First-principles data

8H-SiC in P6₃mc, No. 186, +1.6% (0001) biaxial strain | MACE-MPA-0 (machine-learned potential) | strain energy per atom 9.458 meV atom⁻¹ | mean in-plane stress (negative in compression) 8.749 GPa
tetragonal Ba₂TiSnO₆ in P4/mmm, No. 123, +3% (001) biaxial strain | PET-OMAD-S (machine-learned potential) | strain energy per atom 21.46 meV atom⁻¹ | mean in-plane stress (negative in compression) 8.115 GPa